amorphous 1:1:4 indium-gallium-zinc oxide, Zn atom (neighbours O at 1.90, 1.94 and 1.99 Å; H at 1.75 Å; nearest metal Zn at 2.83 Å; 1.75 Å from the defect) at an O vacancy holding one H (charge 0; as H on metal; the missing O was bonded to 1 In and 2 Zn; nearest metals Zn at 1.8 Å, Zn at 1.9 Å, In at 2.5 Å, Zn at 2.8 Å and In at 3.0 Å) by LAK on r2SCAN geometries (remark: not checked against measurements; a learned potential made the glass; the isotropic part lacks core polarization; this form is never the stable one in HSE06) => isotropic ⁶⁷Zn hyperfine coupling 9.3 MHz, principal ⁶⁷Zn hyperfine value (smallest in size) 7.2 MHz, principal ⁶⁷Zn hyperfine value (middle in size) 8.8 MHz, principal ⁶⁷Zn hyperfine value (largest in size) 11.9 MHz